First-principles data

Task: estimate the r2SCAN+rVV10 result for orthorhombic RbCe₂S₆ (space group #71).
Answer: spin polarisation of current 100 %

Q: What does DFT-r2SCAN give for monoclinic Rb₃LaF₇ (space group #8)?
A: The spin polarisation of current is -100 %.